DFT results

With r2SCAN on HSE06 geometries, we obtain for Sr on Zr's site next to a vacancy of O in monoclinic ZrO2 (space group P21/c) (charge -1, spin 1/2, on the O site with 3 Zr at a mean 2.09 Å, about C1 symmetry, nucleus: Zr with 6 O at 2.07 to 2.18 Å, with the most spin) (remark: hardly checked against measurements for such a metal; the orbital term is left out, and may be large; the isotropic part lacks core polarization; in a test radical the isotropic part was over 25% off the all-electron value) a b(⁹¹Zr) (axial hf coupling, A∥ = a + 2b) of -14.4 MHz.